Task: estimate the DFT-PBEsol result for Sr6PtAg in Amm2.
Answer: cell volume per atom 38.2 Å3/atom

Q: What does rev-vdW-DF2 give for TaNbPt2Au8 in C2/m (on the lattice of TaNbPt2Pd8)?
A: The density of states within about 0.4 eV of the Fermi energy is 0.655 states/eV per atom.